Sn2Ca2O5Cl2 (I4/mmm) by the study of doping limits (r²SCAN+rVV10, against HSE06's band edges) => E_CBM − E_pin for n-type doping -0.19 eV, Fermi-level limit for hole doping, measured upward from the top of the valence band 1.86 eV
LiCuGa2S4 (I-4) by the study of doping limits (r²SCAN, against HSE06's band edges) => E_CBM − E_pin for n-type doping 0.94 eV, Fermi-level limit for hole doping, measured upward from the top of the valence band 0.18 eV, lower of the two doping limits, each measured into the gap from its band edge 0.18 eV
CdIn4As4Se (R3m) by the study of doping limits (r²SCAN+rVV10, against HSE06's band edges) => E_CBM − E_pin for n-type doping -0.60 eV, Fermi-level limit for hole doping, measured upward from the top of the valence band 0.16 eV
ZnNdAsO (P4/nmm) by the study of doping limits (r²SCAN, against HSE06's band edges) => E_CBM − E_pin for n-type doping 0.54 eV, Fermi-level limit for hole doping, measured upward from the top of the valence band -0.80 eV
ZnSr2N2 (I4/mmm) by the study of doping limits (r²SCAN, against HSE06's band edges) => E_CBM − E_pin for n-type doping -0.96 eV, Fermi-level limit for hole doping, measured upward from the top of the valence band 0.69 eV, lower of the two doping limits, each measured into the gap from its band edge -0.96 eV
Ba3NF3 (P21/m) by the study of doping limits (r²SCAN, against HSE06's band edges) => E_CBM − E_pin for n-type doping 0.58 eV, Fermi-level limit for hole doping, measured upward from the top of the valence band 1.09 eV, larger of the doping-limit offsets EC − E_lim(n) and E_lim(p) − EV 1.09 eV
CaAl2Si2-type BaMg2As2 (P-3m1) by the study of doping limits (r²SCAN, against HSE06's band edges) => E_CBM − E_pin for n-type doping -0.68 eV, Fermi-level limit for hole doping, measured upward from the top of the valence band -0.06 eV
GaBe2CuTe4 (I-42m) by the study of doping limits (r²SCAN, against HSE06's band edges) => E_CBM − E_pin for n-type doping 0.739 eV, Fermi-level limit for hole doping, measured upward from the top of the valence band 0.01 eV
chalcopyrite MgSiAs2 by the study of doping limits (r²SCAN, against HSE06's band edges) => E_CBM − E_pin for n-type doping 0.076 eV, Fermi-level limit for hole doping, measured upward from the top of the valence band 0.04 eV
In2ZnTe4 (I-4) by the study of doping limits (r²SCAN, against HSE06's band edges) => E_CBM − E_pin for n-type doping 0.27 eV, Fermi-level limit for hole doping, measured upward from the top of the valence band 0.53 eV, lower of the two doping limits, each measured into the gap from its band edge 0.27 eV
ZnCd7Te8 (F-43m) by the study of doping limits (r²SCAN+rVV10, against HSE06's band edges) => E_CBM − E_pin for n-type doping -0.16 eV, Fermi-level limit for hole doping, measured upward from the top of the valence band -0.25 eV
CeSr2O4 (Pbam) by the study of doping limits (r²SCAN, against HSE06's band edges) => E_CBM − E_pin for n-type doping 0.00 eV, Fermi-level limit for hole doping, measured upward from the top of the valence band 1.18 eV
stannite ZnCu2GeS4 (I-42m) by the study of doping limits (r²SCAN, against HSE06's band edges) => E_CBM − E_pin for n-type doping 0.801 eV, Fermi-level limit for hole doping, measured upward from the top of the valence band 0.21 eV
Cu2ZnGeTe4 (I-4) by the study of doping limits (r²SCAN, against HSE06's band edges) => E_CBM − E_pin for n-type doping 0.21 eV, Fermi-level limit for hole doping, measured upward from the top of the valence band -0.09 eV
4H-SnS2 by the study of doping limits (r²SCAN+rVV10, against HSE06's band edges) => E_CBM − E_pin for n-type doping -0.93 eV, Fermi-level limit for hole doping, measured upward from the top of the valence band 0.66 eV
rhombohedral Al4C3 (R-3m) by the study of doping limits (r²SCAN, against HSE06's band edges) => E_CBM − E_pin for n-type doping -0.16 eV, Fermi-level limit for hole doping, measured upward from the top of the valence band 0.10 eV, lower of the two doping limits, each measured into the gap from its band edge -0.16 eV
ZnErRbTe3 (Cmcm) by the study of doping limits (r²SCAN+rVV10, against HSE06's band edges) => E_CBM − E_pin for n-type doping 0.42 eV, Fermi-level limit for hole doping, measured upward from the top of the valence band -0.43 eV
Bi4GeTe7 (P-3m1) by the study of doping limits (r²SCAN+rVV10, against HSE06's band edges) => E_CBM − E_pin for n-type doping 0.526 eV, Fermi-level limit for hole doping, measured upward from the top of the valence band 0.38 eV
Ag2InGaSe4 (I-4) by the study of doping limits (r²SCAN, against HSE06's band edges) => E_CBM − E_pin for n-type doping -0.032 eV, Fermi-level limit for hole doping, measured upward from the top of the valence band -0.03 eV
Lu2CaO4 (Pnma) by the study of doping limits (r²SCAN, against HSE06's band edges) => E_CBM − E_pin for n-type doping 0.62 eV, Fermi-level limit for hole doping, measured upward from the top of the valence band 1.11 eV
VErO4 (I41/a) by the study of doping limits (r²SCAN, against HSE06's band edges) => E_CBM − E_pin for n-type doping -0.31 eV, Fermi-level limit for hole doping, measured upward from the top of the valence band 1.23 eV, lower of the two doping limits, each measured into the gap from its band edge -0.31 eV
AgBSe2 (I-42d) by the study of doping limits (r²SCAN, against HSE06's band edges) => E_CBM − E_pin for n-type doping 2.03 eV
wurtz-stannite HgCu2SiS4 by the study of doping limits (r²SCAN, against HSE06's band edges) => E_CBM − E_pin for n-type doping 0.683 eV, Fermi-level limit for hole doping, measured upward from the top of the valence band 0.18 eV
Ac5KSe8 (I-4) by the study of doping limits (r²SCAN+rVV10, against HSE06's band edges) => E_CBM − E_pin for n-type doping -0.35 eV, Fermi-level limit for hole doping, measured upward from the top of the valence band 0.97 eV
CdRh2O4 (Fd-3m) by the study of doping limits (r²SCAN, against HSE06's band edges) => E_CBM − E_pin for n-type doping 0.40 eV, Fermi-level limit for hole doping, measured upward from the top of the valence band -1.10 eV
AlAgSeS (Cc) by the study of doping limits (r²SCAN, against HSE06's band edges) => E_CBM − E_pin for n-type doping 0.97 eV, Fermi-level limit for hole doping, measured upward from the top of the valence band 0.04 eV
ZnAg2GeTe4 (I-4) by the study of doping limits (r²SCAN, against HSE06's band edges) => E_CBM − E_pin for n-type doping 0.211 eV, Fermi-level limit for hole doping, measured upward from the top of the valence band -0.13 eV
ZnHgMg2S4 (I-42m) by the study of doping limits (r²SCAN, against HSE06's band edges) => E_CBM − E_pin for n-type doping 0.07 eV, Fermi-level limit for hole doping, measured upward from the top of the valence band 0.39 eV, larger of the doping-limit offsets EC − E_lim(n) and E_lim(p) − EV 0.39 eV
Ca2Ni3O8 (C2/m) by the study of doping limits (r²SCAN, against HSE06's band edges) => E_CBM − E_pin for n-type doping -0.38 eV, Fermi-level limit for hole doping, measured upward from the top of the valence band 0.89 eV
hexagonal GaYO3 (P63cm) by the study of doping limits (r²SCAN, against HSE06's band edges) => E_CBM − E_pin for n-type doping -0.17 eV, Fermi-level limit for hole doping, measured upward from the top of the valence band 1.71 eV
ZnAg2SiTe4 (I-4) by the study of doping limits (r²SCAN+rVV10, against HSE06's band edges) => E_CBM − E_pin for n-type doping 1.00 eV, Fermi-level limit for hole doping, measured upward from the top of the valence band 0.02 eV
HfGe2O6 (Pbcn) by the study of doping limits (r²SCAN, against HSE06's band edges) => E_CBM − E_pin for n-type doping 0.22 eV